First-principles data

According to optB88-vdW on rev-vdW-DF2 geometries, an ordered monolayer of the phosphonic acid C4H11O3P (R-PO(OH)2 → RPO3* + H2, R = butyl) on bare Rh(111) (4.6 molecules per nm², 2 per cell) (remark: not checked against measurements) has a reaction energy per molecule relative to the uncoated surface and gas-phase molecules (negative = favorable) of -1.30 eV.
According to HSE06, K at an interstitial site in zeta-Nb2O5 (μi = μi(pure element) for every species) (remark: a lower state may be missing; not converged with the cell's size; not checked against measurements) has an E_form at the VBM (q = 0) of 1.74 eV.
According to LAK on r2SCAN geometries, an O atom (bonded to 2 In and 2 Zn; 3.91 Å from the defect) at interstitial H (charge -1; as a hydroxyl; nearest metals Zn at 2.2 Å, In at 2.4 Å, In at 2.6 Å, Zn at 2.7 Å and Zn at 2.8 Å) in a-In–Ga–Zn–O with cation ratio In:Ga:Zn = 2:1:3 (remark: such values missed their lab check; a learned potential made the glass; it may ionize in a larger cell; metals trap two of the electrons, and in HSE06 such forms are almost never as stable as charge +1) has a ¹⁷O QCC (C_Q) of 2.49 MHz.
According to r2SCAN with half a core hole, an O atom (neighbours Ga at 1.89 Å (which has 4 O), In at 2.25 Å (5 O), In at 2.29 Å (5 O), In at 2.36 Å (5 O); 2.66 Å from the defect) at an O vacancy (charge +2; the missing O was bonded to 1 In, 1 Ga and 1 Zn; nearest metals In at 2.2 Å, Zn at 2.7 Å, Ga at 2.8 Å, Zn at 3.0 Å and Zn at 3.2 Å) in reduced-density amorphous InGaZnO4 (ρ = 5.24 g cm⁻³) (spectrum broadened by 1 eV, photon energies calibrated using the experimental ZnO peak) (remark: such values missed their lab check; a learned potential made the glass) has a X-ray absorption onset E_onset at the O K edge (0.25 Mb criterion) of 531.19 eV, a spectral centroid Ec of the oxygen K-edge absorption in the range 528 to 548 eV of 538.53 eV, an energy of the 1st of 3 peaks in the oxygen K-edge X-ray absorption spectrum of 533.0 eV, an energy of the 2nd of 3 peaks in the O K-edge XANES of 536.0 eV and an oxygen K-edge NEXAFS peak position (3rd peak out of 3) of 539.5 eV.
At the CCSD(T)//ωB97X-D3(BJ) level, the gas-phase dissociative ionization e⁻ + Si(NMe2)2(OMe) → Si(NMe2)(OMe)⁺ + NMe2 + 2 e⁻ (remark: not checked against measurements) shows a thermodynamic energy threshold E_thr at 0 K of 9.97 eV.
According to optB88-vdW//rev-vdW-DF2, the reaction CHCHCO* → C2H2* + CO* on Ir(100) (remark: not checked against measurements) has a reaction energy with each species adsorbed separately of -1.53 eV.
At the optB88-vdW//rev-vdW-DF2 level, AlBr3 adsorbate on D0₂₃-type ZrAl3(110), Al termination (remark: the same calculation in rev-vdW-DF2 missed its lab check on binding energies) shows a harmonic ΔG_ads at 200 °C, 10 Pa of -1.04 eV, a harmonic ΔG_ads at 300 °C, 10 Pa of -0.79 eV and a harmonic ΔG_ads at 400 °C, 10 Pa of -0.54 eV.
At the RPBE//r2SCAN+rVV10 level, hydroxylated monoclinic ZrO2 (001) surface with 7.5 bridging OH/nm², after uptake of 7.5 HCl/nm² (1.07 nm² supercell) (remark: a rebuilt layer, which a real surface needn't reach) shows a vacuum potential energy step change from the unmodified surface, relative to the deep-slab potential of 1.27 eV.